Formula & Case & Functional & Remark & Result \\
\hline
SiHN(C(CH₃)(NCH₃))(CH₃) adsorbed on Ni/Si-terminated NiSi(010) (axes b < a < c) & - & rev-vdW-DF2 & - & net Bader charge on the adsorbate -1.13 e; work function change on adsorption (one adsorbate per 1.16 nm²) -0.92 eV; highest harmonic wavenumber of the adsorbate 3017 cm-1 \\
Cu(hfac)(cod) adsorbed on Al-terminated θ-CuAl2(001) precovered with 1.6 hfac per nm² & 1.83 nm² cell, cod: 1,5-cyclooctadiene, hfac: hexafluoroacetylacetonate & rev-vdW-DF2 & the surface itself rearranges; the layer rearranges into a higher form than its reference, and a lower one may exist; an adsorbed state may be short-lived; it may split as it lands & net Bader charge on the adsorbate -2.35 e; work function change on adsorption -0.50 eV; highest harmonic wavenumber of the adsorbate 3108 cm-1 \\
SiH3 adsorbed on Si-terminated Mo3Si(110) precovered with 14.8 Si per nm² & 1.35 nm² cell & rev-vdW-DF2 & the surface itself rearranges; the layer has a lower arrangement that the search missed & net Bader charge on the adsorbate 0.09 e; work function change on adsorption -0.03 eV; highest harmonic wavenumber of the adsorbate 2150 cm-1 \\
I adatom on Ir(111) precovered with 4.8 I atoms per nm² & surface cell area 1.03 nm² & rev-vdW-DF2 & - & net Bader charge on the adsorbate -0.06 e; work function change on adsorption 0.18 eV; highest harmonic wavenumber of the adsorbate 120 cm-1 \\